wurtzite gallium mononitride (P63mc), F_{N}–P_{N} pair, charge +2, Cs symmetry, local vibrational mode: the highest of 4, in a phonon gap by r²SCAN (remark: its lab check passed, but had no case like this) => ν_harm 518 cm⁻¹, harmonic wavenumber for a supercell of 72 lattice sites with single-k-point sampling 514 cm⁻¹, ω_harm (¹⁴N → ¹⁵N at a nearby N site) 514 cm⁻¹
amorphous W54N36O10, melt-quenched by GGA-PBEsol (remark: a learned potential made the glass) => typical distance from O to the nearest atom of the same element 2.83 Å, typical O→N NN distance 2.57 Å, typical O→W NN distance 1.98 Å, typical distance from N to the nearest atom of the same element 2.65 Å, typical N→W NN distance 1.99 Å, typical distance from W to the nearest atom of the same element 2.67 Å